{"formula": "Sc2V2O7", "sg": "P-1", "xc": "r2SCAN+U", "average Sc vibrational frequency ωav [cm-1]": 269, "average V vibrational frequency ωav [cm-1]": 344, "average O vibrational frequency ωav [cm-1]": 419}
{"formula": "Sr₅Sn₂P₆", "sg": "Pbam", "xc": "r2SCAN+rVV10", "average Sr vibrational frequency ωav [cm-1]": 112, "average Sn vibrational frequency ωav [cm-1]": 134, "average P vibrational frequency ωav [cm-1]": 230}
{"formula": "CsBaPS4", "sg": "Pnma", "xc": "r2SCAN+rVV10", "average Cs vibrational frequency ωav [cm-1]": 55, "average Ba vibrational frequency ωav [cm-1]": 83, "average P vibrational frequency ωav [cm-1]": 413, "average S vibrational frequency ωav [cm-1]": 227}
{"formula": "Ca₂YW₂O₈(AsO₄)", "sg": "I4₁/a", "xc": "r2SCAN", "average Ca vibrational frequency ωav [cm-1]": 206, "average Y vibrational frequency ωav [cm-1]": 191, "average W vibrational frequency ωav [cm-1]": 195, "average As vibrational frequency ωav [cm-1]": 327, "average O vibrational frequency ωav [cm-1]": 471}
{"formula": "Nb9MoO25", "sg": "C2", "xc": "r2SCAN+U", "arithmetic mean of the phonon frequencies [cm-1]": 368, "equivalent Debye temperature for the first phonon frequency moment [K]": 706, "width of the largest phonon bandgap [cm-1]": 0, "ZPVE [meV atom⁻¹]": 68.5, "specific heat at constant volume at 298 K [J g⁻¹ K⁻¹]": 0.497}
{"formula": "Nd3Au3Sb4", "sg": "I-43d", "xc": "r2SCAN+rVV10", "average Nd vibrational frequency ωav [cm-1]": 104, "average Au vibrational frequency ωav [cm-1]": 87, "average Sb vibrational frequency ωav [cm-1]": 119}
{"formula": "claudetite (arsenic trioxide)", "sg": "P2₁/c", "xc": "r2SCAN+rVV10", "average As vibrational frequency ωav [cm-1]": 233, "average O vibrational frequency ωav [cm-1]": 437}
{"formula": "Sr₂RuH₆", "sg": "Fm-3m", "xc": "r2SCAN", "average Sr vibrational frequency ωav [cm-1]": 123, "average Ru vibrational frequency ωav [cm-1]": 181, "average H vibrational frequency ωav [cm-1]": 1046}